DFT results

According to r²SCAN+rVV10, tetragonal SrGa$_4$(103) deposited on anti-PbCl2-type Cs$_2$S(101) (remark: this method failed a lab check: work of separation) has an interfacial work of separation of 0.577 J/m^2.
According to r²SCAN+rVV10, hexagonal GaN(10$\bar{1}$0) deposited on 6H SiC(0001)B has an interfacial work of separation of 3.13 J/m^2 and a minimum interfacial distance of 1.59 Å.
According to r²SCAN+rVV10, rock-salt MgO(100) deposited on tetragonal Sr$_2$ZnN$_2$(001) has an interfacial work of separation of 0.570 J/m^2, a minimum interfacial distance of 2.26 Å and an interfacial dipole of 0.904 eV.
According to r²SCAN+rVV10, spinel MgIn$_2$S$_4$(100) deposited on orthorhombic SiS$_2$(010) has an interfacial work of separation of 0.166 J/m^2, a minimum interfacial distance of 3.14 Å and an interfacial dipole of 0.278 eV.
At the r²SCAN+rVV10 level, R-3m PtCoO2(11-20) on Fm-3m TiC(100) shows an interfacial work of separation of 1.91 J/m^2, a minimum interfacial distance of 1.97 Å and a contact potential difference of 0.191 eV.
According to r²SCAN+rVV10, CuInSe2(110) [I-42d] with a K2PtCl6(110) [Fm-3m] overlayer has an interfacial work of separation of 0.164 J/m^2, a minimum interfacial distance of 2.42 Å and an interfacial dipole of 0.213 eV.
According to r²SCAN+rVV10, Cm ScAl3N4(010) [wurtzite (11-20)] on Pm-3m BaSnO3(110) has an interfacial work of separation of 1.90 J/m^2, a minimum interfacial distance of 1.77 Å and an interfacial dipole of -0.0322 eV.
At the r²SCAN+rVV10 level, tetragonal InGaAs$_2$(100) [zincblende (110)] deposited on rhombohedral RbHoSe$_2$(10$\bar{1}$4) shows an interfacial work of separation of 0.563 J/m^2, a minimum interfacial distance of 2.75 Å and an interfacial dipole of 0.988 eV.
According to r²SCAN+rVV10, fcc Al(100) deposited on tetragonal Y$_2$BiO$_2$(001), coincidence cell 4 has an interfacial work of separation of 2.22 J/m^2, a minimum interfacial distance of 2.99 Å and a contact potential difference of 0.222 eV.
According to r²SCAN+rVV10, trigonal CaMg$_2$Bi$_2$(0001) deposited on hexagonal WS$_2$(0001) has an interfacial work of separation of 0.391 J/m^2, a minimum interfacial distance of 2.79 Å and an interfacial dipole of -0.324 eV.
According to r²SCAN+rVV10, rhombohedral Bi(0001) deposited on tetragonal CuAlS$_2$(110) (remark: this method failed a lab check: work of separation) has an interfacial work of separation of 0.362 J/m^2.
At the r²SCAN+rVV10 level, LiCoO2(10-14) [R-3m] with a SrGeTeO6(11-20) [P312] overlayer, lattice match 2 shows an interfacial work of separation of 2.03 J/m^2, a minimum interfacial distance of 1.83 Å and an interfacial dipole of 0.753 eV.
At the r²SCAN+rVV10 level, trigonal GeO$_2$(10$\bar{1}$0) deposited on orthorhombic MgB$_7$(011) shows an interfacial work of separation of 2.85 J/m^2, a minimum interfacial distance of 1.46 Å and an interfacial dipole of -0.0677 eV.
At the r²SCAN+rVV10 level, hexagonal Mg(0001) deposited on rhombohedral NaYS$_2$(0001), coincidence cell 4 (remark: this method failed a lab check: work of separation) shows an interfacial work of separation of 0.409 J/m^2.
At the r²SCAN+rVV10 level, I4/m Nb5Te4(110) on Fm-3m Cu(111), fit 4 shows an interfacial work of separation of 1.49 J/m^2, a minimum interfacial distance of 2.55 Å and a contact potential difference of -0.732 eV.
According to r²SCAN+rVV10, tetragonal BaTe$_2$(101) deposited on wurtz-stannite Cu$_2$HgSiS$_4$(110) has an interfacial work of separation of 0.527 J/m^2, a minimum interfacial distance of 2.60 Å and an interfacial dipole of -0.469 eV.